r2SCAN meta-GGA gives LaScZn2 (Fm-3m) a closest La–Zn contact distance of 3.09 Å and a closest Sc–Zn contact distance of 3.09 Å.

r2SCAN+rVV10 gives K5InI6 (C2/m, #12) a closest In–I contact distance of 3.49 Å and a closest K–I contact distance of 3.49 Å.